Calculated properties

When LiLu2NbO6 (P21/c) is calculated with HISS+SOC, the electron band mass is 1.30 m_0.
We ran DFT-PBEsol on AgPt (No. 166) (+1% biaxial strain in the (0001) plane, other dimensions held) and found that its computed band gap is 0.0 eV.